Relaxed structures from a DFT study of these cases:
- an O vacancy with added S near the interface of amorphous La2O3 on amorphous SiO2
- an O vacancy near the interface of amorphous La2O3 on amorphous SiO2

They can include metastable forms and reference structures, such as a clean host or a free molecule. Learned potentials proposed many of the starting structures, and made any amorphous part.

A periodic cell (La36O123SSi35, charge -1, net moment 1 μB), relaxed in r2SCAN:
195
Lattice="11 0 0 0 11 0 0 0 26.0342" pbc="T T T"
Si 1.431 3.87 0.06
O 5.676 8.13 0.185
O 0.951 8.23 0.278
O 7.43 10.815 0.429
La 1.335 0.825 0.482
O 9.977 0.394 0.82
La 8.787 2.979 0.785
O 2.793 3.324 0.835
O 0.185 3.263 0.9
La 10.412 6.432 0.881
O 3.042 10.401 1.008
La 2.896 7.224 1.343
O 6.21 3.334 1.495
O 8.936 4.912 2.217
O 5.429 10.752 2.265
O 9.433 8.164 2.442
La 7.228 9.046 2.35
O 1.075 6.201 2.525
La 6.576 5.44 2.724
O 1.269 0.703 2.895
O 8.689 2.006 2.88
O 4.194 5.83 2.858
La 2.728 4.12 3.292
O 2.991 8.444 3.295
La 6.463 1.607 3.421
La 3.293 10.694 3.388
La 10.077 10.942 3.354
O 6.428 7.555 3.95
O 7.811 10.368 4.14
O 3.806 2.249 4.253
La 9.562 3.828 4.291
La 10.93 7.324 4.285
O 6.924 4.098 4.394
O 0.962 3.982 4.822
La 4.067 7.259 4.941
O 10.393 1.581 5.048
O 10.492 9.41 5.21
O 9.548 5.87 5.518
La 1.624 1.755 5.577
O 3.657 5.031 5.58
O 6.667 1.653 5.671
O 2.627 10.651 5.802
O 1.726 7.348 5.937
La 7.578 8.478 5.947
La 5.399 3.529 6.176
La 8.685 0.913 6.466
O 5.374 8.17 6.751
La 1.648 5.172 6.905
La 1.167 9.389 7.008
O 7.423 10.302 7.506
O 1.631 2.752 7.697
O 8.967 2.918 7.718
La 8.911 5.522 7.874
O 8.665 7.798 7.883
O 6.384 4.897 7.973
O 5.05 2.12 8.14
La 5.053 10.302 8.065
O 10.518 10.993 8.099
O 0.113 5.827 8.528
O 2.921 9.402 8.622
O 3.083 5.245 8.88
La 5.079 6.647 8.938
La 10.803 2.136 9.28
La 7.117 2.849 9.278
La 8.929 9.606 9.293
La 3.277 2.838 9.39
O 6.089 8.732 9.496
O 8.454 4.636 10.108
O 8.753 1.283 10.234
O 1.733 1.182 10.511
La 1.131 6.078 10.493
O 1.037 3.754 10.706
O 10.968 8.663 10.667
La 2.174 9.798 10.742
S 4.858 0.282 10.94
O 5.92 6.473 11.203
O 3.053 7.482 11.227
O 4.013 3.784 11.637
O 8.287 9.761 11.638
O 6.57 2.854 11.677
La 6.139 8.841 11.691
La 7.868 5.255 12.138
La 8.217 1.09 12.371
La 1.834 2.599 12.431
Si 5.294 3.338 12.54
O 10.576 6.264 12.691
La 4.073 6.185 12.796
La 10.076 8.722 12.808
O 10.912 1.526 13.066
O 1.367 9.692 13.12
O 8.745 3.323 13.343
O 1.826 5.002 13.264
O 5.791 4.616 13.387
O 8.007 7.47 13.396
O 4.618 2.239 13.58
Si 0.472 5.629 13.878
O 5.504 7.792 13.982
O 3.368 0.087 14.234
O 9.464 10.731 14.155
Si 10.564 0.851 14.498
Si 1.996 10.218 14.484
O 6.108 0.324 14.634
Si 6.976 7.706 14.621
Si 4.606 1.054 14.673
Si 9.381 3.505 14.795
O 10.631 4.557 14.774
O 0.891 6.866 14.932
O 0.919 0.221 15.217
O 9.924 2.085 15.404
O 3.456 6.375 15.444
O 2.455 8.938 15.392
O 7.363 9.112 15.383
O 8.193 4.1 15.755
O 7.234 6.591 15.783
Si 2.169 7.398 15.76
Si 6.731 10.474 15.909
O 5.561 4.689 16.273
Si 7.144 5.125 16.42
Si 4.166 5.417 16.604
O 7.809 0.344 16.746
O 5.44 10.201 16.865
O 3.019 4.33 16.962
O 2.038 7.374 17.381
O 0.955 2.853 17.77
O 4.432 6.416 17.854
O 7.548 5.163 18.01
Si 8.277 1.138 18.067
O 9.884 1.304 18.175
O 7.557 2.582 18.181
Si 2.356 3.527 18.193
Si 3.299 7.44 18.412
Si 5.187 9.87 18.423
O 3.427 2.393 18.61
O 3.906 8.914 18.552
Si 10.738 2.535 18.793
O 9.744 3.818 18.924
Si 8.119 3.934 18.892
O 6.543 9.16 19.003
O 4.85 0.237 19.226
O 7.832 0.367 19.407
O 1.955 4.508 19.429
Si 3.787 1.319 19.762
O 2.838 6.929 19.846
Si 7.615 9.893 19.985
O 2.444 0.552 20.236
O 9.075 9.203 20.166
O 0.358 2.171 20.255
O 7.6 4.048 20.415
Si 2.527 5.517 20.552
O 4.434 2.169 20.984
Si 1.123 0.995 21.083
O 3.89 4.827 21.073
O 0.083 10.77 21.141
O 0.34 8.173 21.15
Si 10.276 9.385 21.268
O 6.838 10.03 21.38
O 1.52 5.92 21.765
Si 4.419 3.528 21.863
Si 7.467 3.802 21.998
Si 1.354 7.489 22.222
O 2.87 8.123 22.197
O 5.894 3.839 22.404
O 1.672 1.506 22.514
O 8.056 2.354 22.451
O 9.54 9.377 22.693
O 8.172 4.991 22.809
Si 6.346 10.05 22.884
O 4.781 9.693 23.081
O 3.494 3.329 23.172
Si 3.883 8.373 23.416
O 6.462 0.521 23.536
O 0.821 7.801 23.708
O 7.199 8.981 23.74
Si 2.493 2.155 23.765
O 4.912 7.182 23.751
Si 7.632 1.63 23.856
Si 8.79 8.675 23.917
O 9.041 7.102 23.994
Si 8.335 5.662 24.273
O 8.904 0.849 24.505
O 3.443 1.3 24.749
O 1.4 2.926 24.691
O 0.981 10.375 24.678
O 3.043 8.675 24.776
O 7.05 2.677 24.901
Si 1.343 8.858 24.896
O 6.886 5.974 24.971
Si 5.527 6.841 25.248
O 9.225 4.875 25.313
O 9.261 9.303 25.32
La 4.935 3.519 25.72
Si 8.897 10.825 25.819
O 1.431 5.439 25.875
O 4.55 5.788 25.97
La 4.925 10.525 25.992

A periodic cell (La36O123SSi35, charge +1, net moment 1 μB), relaxed in r2SCAN:
195
Lattice="11 0 0 0 11 0 0 0 26.0342" pbc="T T T"
La 4.894 10.441 0.046
Si 1.37 3.866 0.064
O 4.625 5.733 0.078
O 5.736 8.087 0.274
O 0.932 8.163 0.371
La 1.322 0.847 0.465
O 7.399 10.816 0.56
La 8.718 2.942 0.745
O 9.962 0.407 0.814
O 2.734 3.317 0.83
O 0.118 3.29 0.917
La 10.339 6.378 0.875
O 3.02 10.47 1.108
La 2.816 6.991 1.389
O 6.09 3.18 1.515
O 8.767 4.938 2.172
La 7.234 8.933 2.4
O 5.388 10.524 2.442
O 0.91 6.062 2.586
O 9.521 8.303 2.609
La 6.436 5.24 2.73
O 8.604 1.978 2.825
O 4.084 5.653 2.947
O 1.274 0.878 2.955
La 2.689 3.752 3.311
La 10.039 10.981 3.281
La 6.371 1.479 3.414
O 2.784 8.278 3.378
La 3.134 10.599 3.466
O 6.436 7.408 3.944
O 4.054 2.14 4.108
La 9.584 3.843 4.214
La 0.138 7.489 4.21
O 7.902 10.247 4.346
O 6.931 3.896 4.497
O 0.963 3.602 4.864
La 4.059 7.096 4.922
O 0.332 9.76 4.982
O 10.06 1.579 5.051
O 3.58 4.879 5.645
O 9.97 5.728 5.612
O 6.221 1.216 5.842
La 1.186 1.458 5.831
La 7.546 8.489 5.97
O 1.809 7.314 6.055
O 2.934 10.697 6.099
La 5.314 3.434 6.157
La 8.467 0.969 6.524
La 1.403 5.068 6.731
O 5.398 8.127 6.728
La 1.26 9.306 7.021
La 4.988 10.697 7.363
O 8.691 3.095 7.548
O 9.303 8.055 7.5
O 10.672 0.177 7.744
O 1.476 2.779 7.739
O 7.383 10.214 7.677
La 8.833 5.692 7.815
O 6.176 4.928 8.02
O 4.944 1.993 8.254
O 10.892 5.225 8.571
O 3.267 9.03 8.604
O 2.852 5.367 8.844
La 4.711 6.724 8.84
La 10.522 2.772 9.217
La 9.345 9.757 9.168
La 6.972 2.979 9.259
La 3.134 2.958 9.386
O 4.472 9.305 9.422
O 8.758 1.362 10.039
O 8.612 4.471 10.067
La 1.085 6.076 10.444
O 0.278 8.826 10.478
O 2.32 1.194 10.752
O 1.089 3.733 10.75
La 2.453 9.793 10.849
O 5.871 6.56 10.97
O 2.966 7.36 11.162
O 8.55 9.852 11.482
O 6.604 2.841 11.643
O 4.07 3.828 11.603
La 6.593 8.585 11.59
S 5.216 0.047 11.797
La 8.032 5.281 12.051
La 8.38 1.136 12.246
Si 5.364 3.412 12.509
La 1.924 2.613 12.551
O 10.64 6.293 12.661
La 10.24 8.771 12.705
La 4.095 6.231 12.777
O 10.938 1.493 12.95
O 1.551 9.717 13.08
O 8.857 3.405 13.244
O 1.89 5.046 13.248
O 5.903 4.733 13.256
O 8.123 7.604 13.341
O 4.717 2.339 13.606
Si 4.878 0.719 13.736
O 5.649 7.848 13.779
Si 0.538 5.672 13.868
O 9.554 10.687 14.077
O 3.453 0.202 14.309
Si 10.612 0.846 14.414
Si 2.113 10.274 14.475
Si 7.059 7.772 14.576
O 6.174 0.419 14.674
Si 9.433 3.541 14.737
O 10.691 4.591 14.748
O 0.957 6.93 14.887
O 0.991 0.275 15.126
O 9.959 2.091 15.286
O 3.517 6.433 15.427
O 2.53 8.99 15.386
O 7.332 9.152 15.394
O 8.22 4.108 15.675
O 7.293 6.592 15.664
Si 2.224 7.449 15.754
Si 6.715 10.527 15.936
O 5.587 4.744 16.214
Si 7.179 5.142 16.358
Si 4.192 5.447 16.601
O 7.824 0.351 16.772
O 3.04 4.358 16.936
O 5.424 10.251 16.874
O 2.066 7.403 17.365
O 0.948 2.905 17.749
O 7.574 5.178 17.946
O 4.441 6.428 17.866
Si 8.282 1.158 18.091
O 9.889 1.345 18.155
O 7.555 2.601 18.174
Si 2.357 3.566 18.173
Si 3.311 7.462 18.425
Si 5.181 9.91 18.432
O 3.409 2.42 18.603
O 3.916 8.934 18.555
Si 10.738 2.576 18.781
O 9.737 3.852 18.92
Si 8.114 3.96 18.874
O 6.542 9.212 19.016
O 4.835 0.271 19.238
O 7.858 0.4 19.447
O 1.957 4.556 19.401
Si 3.758 1.346 19.76
O 2.828 6.967 19.859
Si 7.594 9.932 20.028
O 2.419 0.571 20.234
O 0.356 2.207 20.244
O 9.037 9.218 20.256
O 7.579 4.07 20.398
Si 2.498 5.55 20.552
O 4.386 2.196 20.993
Si 1.098 1.02 21.074
O 3.847 4.855 21.106
O 0.332 8.216 21.234
O 0.044 10.811 21.163
Si 10.256 9.419 21.332
O 6.775 10.068 21.409
O 1.476 5.93 21.761
Si 4.387 3.551 21.871
Si 7.439 3.806 21.979
Si 1.329 7.479 22.281
O 2.86 8.077 22.291
O 5.869 3.857 22.4
O 1.643 1.521 22.519
O 8.003 2.345 22.451
O 8.158 4.984 22.803
O 9.552 9.415 22.779
Si 6.302 10.044 22.918
O 3.485 3.332 23.204
O 4.754 9.651 23.184
Si 3.865 8.324 23.512
O 6.397 0.514 23.587
Si 2.456 2.166 23.765
O 0.814 7.749 23.789
O 7.179 8.977 23.756
Si 7.574 1.627 23.854
O 4.888 7.131 23.868
O 9.029 7.101 24.024
Si 8.767 8.675 23.954
Si 8.339 5.643 24.265
O 8.818 0.835 24.553
O 1.351 2.94 24.694
O 3.38 1.306 24.779
O 0.967 10.312 24.774
O 7.009 2.692 24.898
O 3.036 8.625 24.89
O 6.908 5.937 25.011
Si 1.329 8.794 24.985
O 9.247 4.845 25.288
Si 5.561 6.797 25.336
O 9.181 9.282 25.395
La 4.878 3.453 25.668
O 1.395 5.443 25.91
Si 8.838 10.815 25.867

A periodic cell (La36O123SSi35, charge +2), relaxed in r2SCAN:
195
Lattice="11 0 0 0 11 0 0 0 26.0342" pbc="T T T"
Si 1.349 3.877 0.05
La 4.911 10.447 0.011
O 4.596 5.757 0.072
O 5.725 8.099 0.288
O 0.921 8.181 0.334
La 1.318 0.85 0.437
O 7.407 10.801 0.58
La 8.712 2.953 0.738
O 9.965 0.415 0.821
O 2.725 3.342 0.807
La 10.318 6.417 0.849
O 0.11 3.292 0.919
O 3.024 10.457 1.064
La 2.792 7.028 1.353
O 6.048 3.234 1.532
O 8.746 4.971 2.161
O 5.385 10.558 2.44
La 7.223 8.972 2.469
O 0.883 6.096 2.564
O 9.519 8.371 2.612
La 6.422 5.287 2.73
O 8.569 2.006 2.841
O 4.074 5.719 2.943
O 1.261 0.897 2.953
La 2.688 3.822 3.253
La 10.021 10.997 3.273
La 6.313 1.552 3.383
O 2.691 8.284 3.384
La 3.138 10.589 3.409
O 6.388 7.452 4.031
O 4.004 2.209 4.115
La 9.591 3.891 4.161
La 0.175 7.564 4.186
O 7.903 10.231 4.437
O 6.91 3.965 4.522
O 0.955 3.662 4.803
La 4.008 7.115 4.928
O 0.309 9.83 4.973
O 10.068 1.638 5.066
O 3.556 4.928 5.646
O 9.943 5.761 5.635
La 1.237 1.503 5.654
O 6.183 1.27 5.8
O 3.003 10.715 5.941
O 1.784 7.341 6.102
La 7.432 8.441 6.077
La 5.279 3.45 6.158
La 8.396 0.925 6.432
La 1.368 5.079 6.71
O 5.309 8.064 6.877
La 1.385 9.409 7.028
La 4.889 10.727 7.368
O 1.503 2.713 7.667
O 8.617 2.982 7.652
O 7.316 10.264 7.717
La 8.749 5.529 7.783
O 10.619 0.124 7.891
O 8.822 7.855 7.888
O 6.108 4.865 8.095
O 4.957 1.977 8.28
O 10.849 5.115 8.565
O 3.176 9.569 8.588
O 2.831 5.301 8.809
La 4.694 6.648 8.861
La 10.555 2.625 9.128
La 9.277 9.773 9.202
La 6.953 2.896 9.346
La 3.118 2.913 9.353
O 8.8 1.338 10.149
O 8.476 4.543 10.127
La 1.068 6 10.394
O 0.155 8.616 10.524
O 1.058 3.668 10.718
La 2.297 9.774 10.69
O 2.339 1.195 10.799
O 6.068 6.729 10.93
O 3.07 7.274 10.952
O 8.594 9.766 11.533
O 4.584 9.922 11.531
S 5.327 0.393 11.63
O 4.117 3.841 11.589
O 6.573 2.668 11.807
La 6.563 8.696 11.809
La 8.081 5.273 12.147
La 8.508 1.118 12.338
La 1.913 2.62 12.532
Si 5.361 3.433 12.557
O 10.587 6.236 12.652
La 4.103 6.286 12.712
La 10.289 8.721 12.795
O 10.962 1.459 12.975
O 1.911 5.109 13.129
O 1.541 9.654 13.05
O 5.924 4.785 13.215
O 8.894 3.385 13.306
O 8.149 7.575 13.418
Si 4.929 0.823 13.739
O 4.687 2.425 13.716
Si 0.562 5.663 13.825
O 5.669 7.809 13.892
O 3.553 0.101 14.118
O 9.657 10.645 14.164
Si 2.188 10.221 14.396
Si 10.71 0.821 14.461
O 6.234 0.397 14.6
O 10.801 4.542 14.73
Si 7.095 7.746 14.665
Si 9.512 3.523 14.786
O 0.984 6.939 14.819
O 1.142 0.282 15.088
O 10.051 2.073 15.32
O 2.624 8.948 15.31
O 3.53 6.368 15.369
O 7.366 9.164 15.418
O 8.316 4.127 15.723
Si 2.268 7.419 15.701
O 7.36 6.594 15.757
Si 6.749 10.551 15.932
O 5.644 4.726 16.189
Si 7.23 5.126 16.408
Si 4.231 5.412 16.563
O 7.852 0.402 16.737
O 3.09 4.318 16.911
O 5.442 10.322 16.851
O 2.094 7.385 17.306
O 0.953 2.925 17.735
O 4.471 6.424 17.804
O 7.582 5.17 17.996
Si 8.303 1.167 18.09
O 9.908 1.353 18.157
O 7.57 2.605 18.189
Si 2.379 3.554 18.155
Si 3.341 7.455 18.37
Si 5.192 9.924 18.405
O 3.932 8.935 18.468
O 3.403 2.385 18.59
Si 10.76 2.584 18.785
O 9.751 3.852 18.95
Si 8.129 3.951 18.916
O 6.549 9.212 18.977
O 4.839 0.259 19.243
O 7.865 0.384 19.422
O 2.001 4.563 19.37
Si 3.756 1.331 19.763
O 2.872 6.973 19.811
Si 7.599 9.916 20.006
O 2.427 0.546 20.246
O 0.393 2.211 20.236
O 9.041 9.206 20.236
O 7.577 4.056 20.428
Si 2.535 5.562 20.519
O 4.379 2.2 20.986
Si 1.103 1.011 21.074
O 3.879 4.868 21.089
O 0.351 8.228 21.2
O 0.027 10.819 21.151
Si 10.26 9.415 21.312
O 6.777 10.05 21.386
O 1.5 5.943 21.715
Si 4.382 3.555 21.864
Si 7.431 3.807 22.008
Si 1.346 7.487 22.245
O 2.881 8.077 22.264
O 5.859 3.835 22.428
O 1.637 1.513 22.52
O 8.016 2.358 22.483
O 8.13 5.004 22.819
O 9.557 9.392 22.761
Si 6.313 10.038 22.899
O 3.456 3.355 23.185
O 4.764 9.655 23.174
Si 3.875 8.326 23.492
O 6.408 0.507 23.573
O 7.187 8.978 23.75
Si 2.445 2.18 23.755
O 0.823 7.758 23.751
Si 7.572 1.622 23.868
O 4.903 7.143 23.866
Si 8.775 8.676 23.951
O 9.03 7.101 24.06
Si 8.325 5.649 24.282
O 8.818 0.839 24.572
O 1.332 2.944 24.686
O 0.97 10.327 24.743
O 3.381 1.333 24.772
O 6.99 2.667 24.926
O 3.034 8.629 24.864
Si 1.328 8.806 24.945
O 6.899 5.938 25.044
O 9.236 4.838 25.294
Si 5.553 6.813 25.344
O 9.196 9.29 25.387
La 4.864 3.484 25.639
O 1.366 5.456 25.901
Si 8.842 10.811 25.878

A periodic cell (La36O123SSi35, charge +2), relaxed in r2SCAN:
195
Lattice="11 0 0 0 11 0 0 0 26.0342" pbc="T T T"
Si 1.354 3.88 0.04
La 4.935 10.438 0.017
O 4.617 5.75 0.086
O 5.747 8.095 0.288
La 1.345 0.853 0.426
O 0.941 8.186 0.353
O 7.431 10.8 0.591
La 8.731 2.955 0.723
O 9.992 0.405 0.809
O 2.738 3.342 0.784
O 0.128 3.295 0.928
La 10.326 6.428 0.855
O 3.05 10.471 1.066
La 2.801 7.009 1.359
O 6.054 3.224 1.522
O 8.754 4.978 2.145
O 5.406 10.547 2.446
La 7.254 8.963 2.464
O 0.887 6.085 2.57
O 9.55 8.368 2.611
La 6.432 5.274 2.722
O 8.603 2.008 2.821
O 1.312 0.927 2.95
O 4.078 5.702 2.964
La 2.699 3.792 3.222
La 10.063 0.008 3.261
La 6.362 1.533 3.375
O 2.691 8.284 3.377
La 3.156 10.59 3.415
O 6.405 7.456 4.035
O 4.061 2.245 4.126
La 9.639 3.903 4.132
La 0.216 7.585 4.191
O 7.938 10.25 4.405
O 6.964 3.962 4.503
O 1.013 3.663 4.812
La 4.031 7.133 4.93
O 10.11 1.655 5.03
O 0.342 9.855 4.984
O 10.002 5.756 5.617
La 1.254 1.515 5.691
O 3.616 4.982 5.726
O 6.227 1.267 5.804
O 3.033 10.723 5.943
La 5.307 3.436 6.115
O 1.81 7.372 6.115
La 7.445 8.469 6.073
La 8.464 0.92 6.414
La 1.412 5.099 6.706
O 5.324 8.072 6.895
La 1.41 9.432 7.062
La 4.911 10.77 7.382
O 8.707 2.97 7.612
O 1.503 2.752 7.694
La 8.784 5.516 7.738
O 7.335 10.283 7.705
O 10.614 0.135 7.861
O 8.818 7.849 7.862
O 6.213 4.854 8.038
O 4.941 2.031 8.255
O 10.897 5.189 8.554
O 3.166 9.735 8.653
La 4.845 6.579 8.801
O 2.858 5.35 8.872
La 10.566 2.634 9.178
La 9.262 9.779 9.205
La 7.002 2.855 9.28
La 3.127 2.967 9.373
O 8.793 1.305 10.136
O 8.605 4.476 10.056
La 0.994 6.021 10.355
O 0.2 8.702 10.509
O 2.202 1.294 10.774
O 1.022 3.762 10.758
O 3.254 7.209 10.807
La 2.327 9.966 10.751
O 6.232 6.65 10.868
O 8.494 9.729 11.497
S 5.236 0.2 11.581
O 4.065 3.839 11.618
O 3.927 8.264 11.592
O 6.644 2.92 11.663
La 6.459 8.625 11.855
La 8.029 5.222 12.054
La 8.383 1.111 12.315
Si 5.363 3.418 12.512
La 1.867 2.68 12.571
O 10.605 6.277 12.619
La 10.23 8.749 12.758
O 10.927 1.481 12.946
La 4.102 6.213 12.887
O 1.471 9.663 13.057
O 1.891 5.13 13.209
O 8.814 3.353 13.307
O 5.86 4.761 13.267
O 8.136 7.548 13.412
Si 4.888 0.687 13.596
O 4.771 2.315 13.606
Si 0.511 5.695 13.841
O 5.676 7.742 13.976
O 3.462 0.132 14.118
O 9.569 10.687 14.1
Si 10.646 0.838 14.423
Si 2.117 10.233 14.405
O 6.173 0.247 14.51
O 10.706 4.572 14.7
Si 7.13 7.711 14.695
Si 9.445 3.517 14.775
O 0.919 6.95 14.863
O 1.047 0.271 15.089
O 10.023 2.085 15.307
O 2.559 8.964 15.325
O 3.474 6.391 15.416
O 7.399 9.127 15.45
O 8.258 4.075 15.748
Si 2.203 7.443 15.737
O 7.423 6.568 15.787
Si 6.717 10.511 15.89
O 5.608 4.773 16.207
Si 7.21 5.111 16.431
Si 4.196 5.439 16.607
O 7.788 0.435 16.668
O 5.434 10.266 16.844
O 3.063 4.336 16.942
O 2.046 7.413 17.343
O 0.928 2.934 17.731
O 4.431 6.453 17.841
Si 8.27 1.153 18.038
O 7.55 5.146 18.02
O 9.877 1.349 18.101
O 7.531 2.582 18.201
Si 2.351 3.553 18.174
Si 3.295 7.479 18.404
Si 5.178 9.912 18.406
O 3.892 8.956 18.504
O 3.377 2.381 18.591
Si 10.729 2.561 18.764
Si 8.097 3.921 18.929
O 9.719 3.821 18.962
O 6.513 9.178 19.006
O 4.845 0.271 19.221
O 7.868 0.333 19.358
O 1.977 4.546 19.403
Si 3.758 1.329 19.757
O 2.823 6.973 19.836
Si 7.591 9.895 19.998
O 0.37 2.165 20.205
O 9.029 9.178 20.247
O 2.438 0.535 20.253
O 7.545 4.033 20.439
Si 2.521 5.553 20.54
O 4.385 2.205 20.975
Si 1.099 0.99 21.06
O 3.887 4.875 21.083
O 0.04 10.783 21.137
O 0.335 8.192 21.221
Si 10.255 9.391 21.315
O 6.793 10.088 21.389
O 1.5 5.919 21.754
Si 4.378 3.556 21.859
Si 7.418 3.787 22.019
Si 1.339 7.467 22.269
O 2.873 8.063 22.279
O 1.614 1.514 22.508
O 8.001 2.333 22.481
O 5.847 3.824 22.454
O 8.133 4.977 22.824
O 9.562 9.399 22.768
Si 6.315 10.033 22.896
O 3.433 3.36 23.167
O 4.766 9.64 23.159
Si 3.878 8.316 23.496
O 6.402 0.49 23.602
Si 2.43 2.181 23.738
O 7.188 8.966 23.739
O 0.824 7.749 23.776
Si 7.575 1.603 23.872
O 4.907 7.133 23.874
Si 8.776 8.669 23.946
O 9.033 7.093 24.036
Si 8.336 5.641 24.277
O 8.826 0.822 24.568
O 1.321 2.944 24.678
O 0.98 10.322 24.748
O 3.372 1.337 24.752
O 7.007 2.658 24.928
O 3.047 8.625 24.873
O 6.911 5.93 25.042
Si 1.341 8.803 24.959
O 9.256 4.842 25.29
Si 5.567 6.806 25.348
O 9.195 9.272 25.389
La 4.878 3.478 25.62
O 1.375 5.459 25.899
Si 8.86 10.801 25.878

A periodic cell (La36O123SSi35, charge +2), relaxed in r2SCAN:
195
Lattice="11 0 0 0 11 0 0 0 26.0342" pbc="T T T"
La 4.935 10.46 0.051
La 1.346 0.893 0.341
O 4.746 5.763 0.268
O 5.819 8.135 0.282
O 0.931 8.168 0.377
O 7.444 10.857 0.63
La 8.74 2.986 0.747
O 2.736 3.412 0.695
O 10.003 0.443 0.806
La 10.274 6.431 0.849
O 0.152 3.346 0.883
O 3.007 10.499 1.015
La 2.767 6.948 1.365
O 5.967 3.136 1.514
O 8.679 4.929 2.169
La 7.301 8.946 2.428
O 5.349 10.566 2.447
O 0.873 5.996 2.538
O 9.521 8.181 2.5
La 6.261 5.252 2.671
O 1.368 1.129 2.868
O 8.602 2.038 2.868
La 2.275 3.808 3.116
O 3.926 5.545 3.185
La 10.148 0.124 3.259
La 6.446 1.483 3.345
O 2.668 8.239 3.279
La 3.025 10.515 3.369
O 6.338 7.439 3.91
La 0.156 7.511 4.167
La 9.385 4.016 4.296
O 8.046 10.245 4.329
O 6.83 3.883 4.414
O 3.43 2.6 4.748
O 0.486 9.823 4.752
O 10.227 1.718 4.995
O 0.824 3.995 4.968
La 4.072 7.27 4.959
O 9.354 6.164 5.52
O 6.21 1.261 5.692
La 1.393 1.721 5.713
O 3.187 10.503 5.777
La 7.61 8.336 5.995
La 5.24 3.474 6.115
O 1.702 7.355 6.067
La 8.56 0.921 6.377
O 4.007 5.494 6.462
O 5.488 8.135 6.78
La 1.674 5.148 6.933
La 1.417 9.512 6.912
La 5.032 10.768 7.239
O 8.798 3.006 7.525
O 7.413 10.355 7.644
O 10.564 10.979 7.645
O 1.552 2.759 7.788
La 8.831 5.58 7.849
O 6.408 4.814 8.053
O 8.658 7.851 8.055
O 5.012 2.065 8.201
O 0.026 5.303 8.594
La 4.898 6.444 8.601
O 3.369 9.296 8.583
O 2.856 10.702 8.612
O 2.961 5.233 9.079
La 7.061 2.803 9.214
La 9.286 9.803 9.193
La 10.571 2.784 9.254
La 3.165 2.727 9.514
O 8.857 1.271 10.102
O 8.725 4.36 10.085
La 1.211 6.012 10.514
O 0.228 8.742 10.561
O 1.075 3.693 10.817
La 2.35 9.795 10.823
O 6.22 6.556 10.856
O 2.285 1.203 11.043
O 3.167 7.466 11.213
O 8.495 9.706 11.5
S 5.203 0.047 11.612
O 6.615 2.828 11.597
O 4.048 3.789 11.67
La 6.526 8.54 11.726
La 8.041 5.173 12.052
La 8.395 1.08 12.289
Si 5.382 3.365 12.503
O 10.586 6.263 12.649
La 1.864 2.633 12.699
La 4.099 6.185 12.804
La 10.238 8.728 12.773
O 10.862 1.462 12.959
O 1.486 9.66 13.087
O 5.923 4.697 13.237
O 1.877 5.129 13.206
O 8.786 3.314 13.309
O 8.112 7.517 13.362
Si 4.897 0.626 13.617
O 4.809 2.25 13.594
Si 0.499 5.674 13.858
O 5.651 7.778 13.864
O 9.559 10.641 14.13
O 3.478 0.108 14.192
Si 10.612 0.815 14.438
Si 2.113 10.236 14.441
O 6.199 0.225 14.52
Si 7.086 7.698 14.628
O 10.704 4.521 14.692
Si 9.424 3.487 14.774
O 0.897 6.921 14.893
O 1.041 0.295 15.09
O 9.984 2.057 15.327
O 3.475 6.4 15.403
O 2.516 8.962 15.368
O 7.388 9.081 15.427
O 8.241 4.068 15.734
O 7.335 6.537 15.715
Si 2.19 7.427 15.744
Si 6.728 10.469 15.887
O 5.572 4.729 16.194
Si 7.17 5.09 16.395
Si 4.174 5.429 16.586
O 7.798 0.373 16.694
O 5.439 10.224 16.834
O 3.024 4.339 16.915
O 2.041 7.383 17.352
O 0.922 2.916 17.722
O 4.423 6.424 17.837
Si 8.267 1.126 18.046
O 7.521 5.13 17.986
O 9.873 1.327 18.105
O 7.525 2.558 18.185
Si 2.338 3.554 18.158
Si 3.295 7.461 18.401
Si 5.179 9.895 18.398
O 3.897 8.936 18.503
O 3.384 2.398 18.574
Si 10.717 2.552 18.749
O 9.707 3.817 18.923
Si 8.085 3.911 18.895
O 6.516 9.175 19.016
O 4.84 0.266 19.192
O 7.871 0.33 19.386
O 1.962 4.547 19.39
Si 3.758 1.33 19.727
O 2.821 6.974 19.84
Si 7.584 9.889 20.018
O 2.43 0.541 20.213
O 0.352 2.166 20.197
O 9.018 9.167 20.282
O 7.552 4.026 20.417
Si 2.518 5.548 20.527
Si 1.095 0.986 21.03
O 4.389 2.195 20.955
O 3.896 4.87 21.04
O 0.044 10.774 21.125
O 0.346 8.185 21.241
Si 10.262 9.383 21.33
O 6.767 10.08 21.4
Si 4.389 3.557 21.821
O 1.509 5.905 21.756
Si 7.426 3.789 21.998
Si 1.349 7.45 22.285
O 2.889 8.032 22.314
O 5.853 3.827 22.429
O 1.624 1.509 22.473
O 8 2.337 22.479
O 8.137 4.99 22.801
O 9.586 9.4 22.794
Si 6.315 10.019 22.915
O 3.436 3.381 23.127
O 4.779 9.6 23.214
Si 3.876 8.284 23.547
O 6.409 0.481 23.615
Si 2.431 2.205 23.687
O 7.203 8.945 23.733
O 0.827 7.728 23.791
Si 7.577 1.608 23.872
O 4.866 7.075 23.961
Si 8.789 8.673 23.965
O 9.05 7.095 24.072
Si 8.346 5.636 24.262
O 8.83 0.829 24.565
O 1.301 2.971 24.603
O 3.361 1.368 24.717
O 0.959 10.293 24.746
O 7.013 2.665 24.929
O 3.037 8.609 24.913
O 6.923 5.919 25.031
Si 1.333 8.78 24.98
O 9.255 4.819 25.27
Si 5.611 6.812 25.406
O 9.173 9.293 25.412
La 4.88 3.48 25.587
O 1.364 5.502 25.814
Si 8.861 10.831 25.889
Si 1.346 3.925 25.978
